First-principles data

| Crystal | System | Functional | Remark | Result |
|---|---|---|---|---|
| B_Si substituent at a Si dangling-bond site with three N back-bonds near the Si3N4/polar-Al0.25Ga0.75N interfaces | 1.0 Å into the amorphous Si3N4 from interface 2, the N face, (000-1), of Al0.25Ga0.75N against Si3N4 | HISS | one site in one model; shallow levels aren't counted | thermodynamically stable charge state for all Fermi levels in the Al0.25Ga0.75N gap 0.00 e |
| amorphous LaAlO3 | reaction Al-O + HCl → Al-Cl + H-O of one molecule with one Al-O bond, at one 1.74 Å bond picked for a low transition state and for a low product, with the attacked Al bonded to 4 O, and the leaving O to 2 Al and 1 La at angles of 121° and 143° to the bond | PBE0-D3(BJ) on r²SCAN+rVV10 geometries | a learned potential made the glass | theoretical zone-centre energy gap of the cell prior to the molecule's arrival 6.04 eV |
| amorphous In-Ga-Zn oxide (In:Ga:Zn = 3:2:1) | Ga atom (neighbours O at 1.84, 1.84 and 1.88 Å; H at 1.65 Å; nearest metal In at 3.18 Å; 1.65 Å from the defect) at an O vacancy holding two H (charge 0; as two H on metals; the missing O was bonded to 2 In, 1 Ga and 1 Zn; nearest metals Zn at 1.7 Å, Ga at 2.0 Å, In at 2.8 Å, In at 2.8 Å and In at 3.2 Å) | LAK on r²SCAN geometries | such values missed their lab check; a learned potential made the glass; includes a lasting rearrangement of the glass; the sign means little, as η is near 1 | gallium-71 quadrupolar coupling C_Q -11.1 MHz; η (EFG) 0.84 |
| Al(CH3)2Cl + RuCl2(CO)3 → Al(CH3)2Cl2 + RuCl(CO)3 reaction with all species adsorbed on Al/Ru-terminated RuAl(110) | - | rev-vdW-DF2 | this method missed its lab check; a lower minimum lies just before the saddle; only an estimate, as no saddle converged; further bonds break past the saddle; the top lies below the separated reactants or products | ΔE‡ from the separately adsorbed reactants -0.12 eV |